{"compound": "Sr5LaAlHf3Ge2O18(100) surface", "space_group": "C2, no. 5", "system": "against: GaN", "method": "band alignment (HSE06, as a correction to r2SCAN)", "remark": "about 1.2 eV more on a face of like energy", "conduction-band discontinuity ΔEC with respect to GaN (HSE06 hybrid functional) [eV]": 2.14}